DFT results

initially bare Au(111), after adsorbing 1.1 F per nm², 0.87 nm² cell / r2SCAN+rVV10 (remark: from a provisional projection) / average ICOHP between an added F atom in an fcc hollow and its 3 bonded Au neighbors: -0.79 eV / avg. F-Au ICOBI bond order (fcc hollow, added F bonded to 3 Au): 0.11